Simulation summary

## La2NiAg (P4/mmm)
r2SCAN meta-GGA results
DOS near EF (about ±0.2 eV): 1.032 states/eV per atom
mean carrier speed at the Fermi energy: 3.849 10⁵ m/s
isotropically averaged Drude plasma energy: 4.820 eV
ab-plane unscreened plasma frequency: 4.884 eV
intraband plasma frequency ωp (E ∥ c): 4.691 eV
ρ × λ (directional average): 10.06 10⁻¹⁶ Ω m²

## LiCaRuGa3 (R3m)
HSE06 hybrid DFT results
DOS near EF (about ±0.2 eV): 0.459 states/eV per atom
G_VRH: 35.87 GPa
E_VRH: 94.15 GPa
elastic constant C11: 128.6 GPa
elastic constant C12: 51.03 GPa
elastic constant C13: 55.43 GPa

## ScPdAg (I4mm), fixed ScAuAg cell
SCAN results
DOS near EF (about ±0.2 eV): 0.553 states/eV per atom
mean carrier speed at the Fermi energy: 4.546 10⁵ m/s

## Nb2H (C2/m)
HSEsol results
DOS near EF (about ±0.2 eV): 0.420 states/eV per atom
mean carrier speed at the Fermi energy: 6.423 10⁵ m/s

## Fe2Pd (Fd-3m)
r2SCAN meta-GGA results
DOS near EF (about ±0.2 eV): 0.495 states/eV per atom
electron spin polarization in an energy window around EF: -52.29 %
G_VRH: 85.94 GPa
E_VRH: 221.1 GPa
elastic constant C11: 250.2 GPa
elastic constant C12: 133.3 GPa

## LaPtSi (I41md), biaxial ε∥ = -0.5%, (001) plane
DFT (PBEsol) results
DOS near EF (about ±0.2 eV): 0.648 states/eV per atom
E_strain: 0.540 meV atom⁻¹
mean in-plane normal stress in the tension-positive convention: -0.768 GPa

## Fe (Fm-3m), external pressure of 7.5 GPa
vdW-DF2 results
remark: doubtful
DOS near EF (about ±0.2 eV): 1.841 states/eV per atom
mean carrier speed at the Fermi energy: 3.474 10⁵ m/s

## GeSnS2Te2 (P3m1), fixed TiSnS2Te2 cell
rVV10 results
DOS near EF (about ±0.2 eV): 0.565 states/eV per atom

## Mg6CuZn (I4/mmm)
LDA (VWN) results
DOS near EF (about ±0.2 eV): 0.377 states/eV per atom

## SrIrZnGa (R3m)
HISS results
DOS near EF (about ±0.2 eV): 0.448 states/eV per atom
mean carrier speed at the Fermi energy: 5.568 10⁵ m/s

## Zn2Sc2Zr (I4/mmm), fixed Mg2Sc2Zr cell
HSE06 hybrid DFT results
DOS near EF (about ±0.2 eV): 0.702 states/eV per atom

## Nb4Pt (C2/m)
DFT-LDA results
DOS near EF (about ±0.2 eV): 0.833 states/eV per atom

## Y2Ir2In (Immm), biaxial ε∥ = -1.5%, (100) plane
MS-PBEl results
DOS near EF (about ±0.2 eV): 0.686 states/eV per atom
E_strain: 4.936 meV atom⁻¹
mean in-plane normal stress in the tension-positive convention: -2.518 GPa

## ZrGa2 (P6/mmm)
HSE06 hybrid DFT results
DOS near EF (about ±0.2 eV): 0.137 states/eV per atom

## Pd2Cd3 (P-3m1)
SG4 results
DOS near EF (about ±0.2 eV): 0.389 states/eV per atom
G_VRH: 24.98 GPa
E_VRH: 69.25 GPa
elastic constant C11: 138.1 GPa
elastic constant C12: 91.25 GPa
elastic constant C13: 66.35 GPa

## MoPtAl2 (P4/mmm), biaxial ε∥ = -3%, (001) plane
r2SCAN meta-GGA results
DOS near EF (about ±0.2 eV): 0.664 states/eV per atom
mean carrier speed at the Fermi energy: 2.995 10⁵ m/s
E_strain: 10.79 meV atom⁻¹
mean in-plane normal stress in the tension-positive convention: -5.052 GPa

## ZnMg2 (I4/mcm)
DFT-LDA results
DOS near EF (about ±0.2 eV): 0.361 states/eV per atom

## CeSeH (P63/mmc)
MGGAC results
DOS near EF (about ±0.2 eV): 1.757 states/eV per atom
electron spin polarization in an energy window around EF: 99.96 %
highest spin magnetic moment among all atomic sites: 0.995 Bohr magnetons

## VRh7 (Fm-3m)
WC results
DOS near EF (about ±0.2 eV): 0.975 states/eV per atom

## SnSi4Ge5 (R3m)
DFT (PBEsol) results
DOS near EF (about ±0.2 eV): 0.079 states/eV per atom

## Zr4AsO2S (P-6m2)
HSE06 hybrid DFT results
DOS near EF (about ±0.2 eV): 0.551 states/eV per atom

## Sn2TaS3Te3 (P3m1)
optB86b-vdW results
DOS near EF (about ±0.2 eV): 0.535 states/eV per atom

## La2InSi (P4/mmm), on the lattice of La2InGa
DFT (PBEsol) results
DOS near EF (about ±0.2 eV): 0.964 states/eV per atom
isotropically averaged Drude plasma energy: 3.721 eV
ab-plane unscreened plasma frequency: 3.896 eV
intraband plasma frequency ωp (E ∥ c): 3.343 eV
ρ × λ (directional average): 15.74 10⁻¹⁶ Ω m²
product of resistivity and electron mean free path in the ab plane: 14.11 10⁻¹⁶ Ω m²

## Hf2RhAu (P4/mmm), fixed Hf2RhZn cell
r2SCAN meta-GGA results
DOS near EF (about ±0.2 eV): 0.840 states/eV per atom
mean carrier speed at the Fermi energy: 5.123 10⁵ m/s

## HfMoS3Te (P3m1), +0.8% biaxial strain in the (0001) plane
r2SCAN meta-GGA results
DOS near EF (about ±0.2 eV): 0.313 states/eV per atom

## NbMoCN (P-6m2)
DFT (PBEsol) results
DOS near EF (about ±0.2 eV): 0.305 states/eV per atom
G_VRH: 221.2 GPa
E_VRH: 545.2 GPa
elastic constant C11: 551.0 GPa
elastic constant C12: 202.2 GPa
elastic constant C13: 202.3 GPa

## LiZrCu4 (F-43m), under +3% shear between [110] and [001]
r2SCAN meta-GGA results
DOS near EF (about ±0.2 eV): 0.552 states/eV per atom
E_strain: 2.616 meV atom⁻¹
shear stress: 1.978 GPa

## MgZrAuZn (F-43m)
MS2 results
DOS near EF (about ±0.2 eV): 0.400 states/eV per atom
mean carrier speed at the Fermi energy: 5.816 10⁵ m/s

## MnFe2Si (Fm-3m), uniaxial [001] strain of +0.75%
AM05 results
DOS near EF (about ±0.2 eV): 0.996 states/eV per atom
mean carrier speed at the Fermi energy: 1.327 10⁵ m/s
electron spin polarization in an energy window around EF: 97.46 %
highest spin magnetic moment among all atomic sites: 2.451 Bohr magnetons
E_strain: 0.102 meV atom⁻¹
axial stress under uniaxial loading (tensile positive): 0.648 GPa

## CoPtB2 (Amm2)
r2SCAN meta-GGA results
DOS near EF (about ±0.2 eV): 0.415 states/eV per atom
mean carrier speed at the Fermi energy: 4.163 10⁵ m/s

## fluorite-type CoSi2 (Fm-3m)
AM05 results
DOS near EF (about ±0.2 eV): 0.340 states/eV per atom
mean carrier speed at the Fermi energy: 7.557 10⁵ m/s
isotropically averaged Drude plasma energy: 6.471 eV
ρ × λ (directional average): 9.258 10⁻¹⁶ Ω m²
observed: plasma energy = 5.8 eV (optical)

## rhombohedral BaBiO3
DFT-LDA results
DOS near EF (about ±0.2 eV): 0.095 states/eV per atom